Simulation summary

1. Ba<sub>2</sub>NiTeO<sub>6</sub> (Fm-3m), ion: O, by: vacancy, directions: 1: r2SCAN (on a learned potential's structures, which DFT didn't relax again where its forces were small, with any size correction from that potential's own relaxations) V_O hopping barrier E<sub>mig</sub> for the easiest percolating pathway 1.70 eV